Computed values

[PBEsol] ScAlN2 [P3m1], at 7.5 GPa (remark: without LO-TO splitting): highest Γ-point phonon frequency = 688 cm⁻¹
[PBEsol] CsVS2 [C2/c], on the lattice of CsVSe2: N(E) within ~0.2 eV of EF = 0.605 states/eV per atom, spin polarization near the Fermi level = -57.91 %, maximum site-projected spin moment = 0.389 μB